Simulation summary

formula	case	functional	remark	result
acid ionization of [Ru(C2H7NO)2(H2O)2]³⁺ in water to H⁺ and the conjugate base [Ru(C2H6NO)(C2H7NO)(H2O)2]²⁺	ligand, in any protonation state: ethanolamine	PBE0-D3(BJ)/SMD//B3LYP-D4 with 12 explicit outer waters	the same calculation in ωB97M-V/SMD missed its lab check; the method's mean absolute error on like measurements is 2.2 log units; a structure keeps a stray imaginary mode	pKa at 25 °C -0.2
the aqueous equilibrium [Zr(C2O4)(H2O)6]²⁺ ⇌ [Zr(C2O4)(OH)(H2O)4]⁺ + H2O + H⁺	ligand, in any protonation state: oxalate	ωB97M-V/SMD//B3LYP-D4 with 12 explicit outer waters	this method missed its lab check; the method's mean absolute error on like measurements is 1.6 log units	pKa at 25 °C -0.4; standard Gibbs energy of reaction at 25 °C -2.2 kJ/mol
dissociation of [Cr(SO4)(H2O)5]⁺ into [Cr(SO4)(OH)(H2O)4] and H⁺ in aqueous solution	ligand, in any protonation state: sulfate	PBE0-D3(BJ)/SMD//B3LYP-D4 with 12 explicit outer waters	the same calculation in ωB97M-V/SMD missed its lab check; the method's mean absolute error on like measurements is 2.2 log units; a structure keeps a stray imaginary mode	pKa at 25 °C 5.5
solution-phase equilibrium [Hg(NH2OH)(H2O)5]²⁺ ⇌ [Hg(NH2OH)(OH)(H2O)]⁺ + H⁺ + 3 H2O (solvent: water)	ligand, in any protonation state: hydroxylamine	PBE0-D3(BJ)/SMD//B3LYP-D4 with 12 explicit outer waters	the same calculation in ωB97M-V/SMD missed its lab check; the method's mean absolute error on like measurements is 2.2 log units	pKa at 25 °C 2.4
dissociation of [Mg(NO3)(H2O)5]⁺ into [Mg(NO3)(OH)(H2O)4] and H⁺ in aqueous solution	ligand, in any protonation state: nitrate	ωB97M-V/SMD//B3LYP-D4 with 12 explicit outer waters	this method missed its lab check; the method's mean absolute error on like measurements is 1.6 log units	pKa at 25 °C 8.4; standard Gibbs energy of reaction at 25 °C 47.7 kJ/mol
the aqueous equilibrium [Te(C6H5O7)(OH)4]⁻ ⇌ [TeO(C6H5O7)(OH)3]²⁻ + H⁺	ligand, in any protonation state: citrate	ωB97M-V/SMD//B3LYP-D4 with no outer waters and a literature proton hydration energy	this method missed its lab check; the method's mean absolute error on like measurements is 4.1 log units	pKa at 25 °C 1.7; standard Gibbs energy of reaction at 25 °C 9.6 kJ/mol
dissociation of aqueous [ScCl(H2O)5]²⁺ into [ScCl(OH)(H2O)4]⁺ and H⁺	-	PBE0-D3(BJ)/SMD//B3LYP-D4 with 12 explicit outer waters	the same calculation in ωB97M-V/SMD missed its lab check; the method's mean absolute error on like measurements is 2.2 log units	pKa at 25 °C 1.7
acid ionization of [Au(C2H8N2)(H2O)2]³⁺ in water to H⁺ and the conjugate base [Au(C2H8N2)(OH)(H2O)]²⁺	ligand, in any protonation state: ethylenediamine	r²SCAN-D4/SMD//B3LYP-D4 with 12 explicit outer waters	the same calculation in ωB97M-V/SMD missed its lab check; the method's mean absolute error on like measurements is 2.6 log units	pKa at 25 °C -2.6
dissociation of aqueous [Zr(C3H3O4)(OH)(H2O)4]²⁺ into [Zr(C3H2O4)(OH)(H2O)4]⁺ and H⁺	ligand, in any protonation state: malonate	ωB97M-V/C-PCM//B3LYP-D4 with no outer waters and a literature proton hydration energy	the same calculation in ωB97M-V/SMD missed its lab check	pKa at 25 °C -8.7
aqueous equilibrium [Ce(C6H4O2)2(H2O)4]⁻ ⇌ [Ce(C6H4O2)2(OH)(H2O)]²⁻ + 2 H2O + H⁺	ligand, in any protonation state: catecholate	PBE0-D3(BJ)/SMD//B3LYP-D4 with 12 explicit outer waters	the same calculation in ωB97M-V/SMD missed its lab check; the method's mean absolute error on like measurements is 2.2 log units	pKa at 25 °C 9.6
the aqueous equilibrium [Ce(C10H12N2O8)(H2O)2]⁻ ⇌ [Ce(C10H12N2O8)(OH)]²⁻ + H2O + H⁺	ligand, in any protonation state: ethylenediaminetetraacetate	ωB97M-V/SMD//B3LYP-D4 with 12 explicit outer waters	this method missed its lab check; the method's mean absolute error on like measurements is 1.6 log units	pKa at 25 °C 13.3; standard Gibbs energy of reaction at 25 °C 75.7 kJ/mol
aqueous dissociation step [As(C2O4)(OH)4]⁻ = [AsO2(C2O4)(OH)]²⁻ + H2O + H⁺	ligand, in any protonation state: oxalate	ωB97M-V/C-PCM//B3LYP-D4 with no outer waters and a literature proton hydration energy	the same calculation in ωB97M-V/SMD missed its lab check	pKa at 25 °C 14.9